Simulation summary

- Ti_Ga + H near the interface of amorphous Al₂O₃ on amorphous InGa₃Zn₂O₈, 2.2 Å into the amorphous InGa3Zn2O8 from interface 1: hybrid DFT (HSE06) (remark: one site in one model; shallow levels aren't counted) lowest-formation-energy charge state across the whole amorphous InGa₃Zn₂O₈ band gap 2 e
- Hf_Ga + H near the interface of amorphous HfO₂ on amorphous InGa₃Zn₂O₈, 2.8 Å into the amorphous InGa3Zn2O8 from interface 1: hybrid DFT (HSE06) (remark: one site in one model; shallow levels aren't counted; includes a wider rearrangement of the stack) lowest-formation-energy charge state across the whole amorphous InGa₃Zn₂O₈ band gap 2 e